DFT results

hydroxylated α-cristobalite SiO2(101) (single silanols, 4.9 OH/nm²), surface O atom (bonded to H and Si, and to Hf of the adsorbate; level with the adsorbate-free surface's top heavy atom) beside the adsorbed product of the step O-Hf(C5H5)(NMe2)2* → O-Hf(C5H5)(NMeCH2)* + HNMe2 (earlier: HfCp(NMe2)3 binds at O-H and loses NMe2 as HNMe2), coverage 0.61 per nm² by r²SCAN ΔSCF on r²SCAN+rVV10 geometries (remark: its lab check passed, but had no case like this; the product may have lower forms) => O 1s binding energy (referenced to the vacuum level of the adsorbate-free surface, calibrated to one measured line) 539.44 eV, ΔE_B(O 1s) relative to the substrate line 1.47 eV, O 1s BE shift from the substrate line (initial-state part only) 1.40 eV, final-state contribution to the O 1s core-level shift relative to the substrate peak 0.07 eV